Calculated properties

## Nb1 S5 Te3 W3 [P3m1, trigonal]
r2SCAN results
remark: doubtful: it includes the strain energy of another functional's geometry
enthalpy of formation: -0.6 eV atom⁻¹

## Au2 Cu1 In1 [Fm-3m, cubic]
PET-OMAD-S (machine-learned potential) results
enthalpy of formation: -0.1 eV atom⁻¹

## C7H10O5 [P1, triclinic]
HSE06 results
remark: doubtful: it includes the strain energy of another functional's geometry
enthalpy of formation: -0.5 eV atom⁻¹

## La6 Pb2 Sn1 [Amm2, orthorhombic]
LAK results
remark: doubtful: it includes the strain energy of another functional's geometry
enthalpy of formation: -0.6 eV atom⁻¹

## Al4 As1 N1 P2 [Pm, monoclinic]
r2SCAN results
enthalpy of formation: -0.7 eV atom⁻¹

## S2 Se4 Ta2 W1 [Cm, monoclinic]
PET-OMAD-S (machine-learned potential) results
remark: doubtful: it includes the strain energy of another functional's geometry
enthalpy of formation: -0.9 eV atom⁻¹

## Ta2ZrTiSi4 [Pm]
MS2 results
remark: doubtful: it includes the strain energy of another functional's geometry
enthalpy of formation: -0.5 eV atom⁻¹

## Cu2 Ir1 Ni1 [C2/m, monoclinic]
r2SCAN results
enthalpy of formation: 0.1 eV atom⁻¹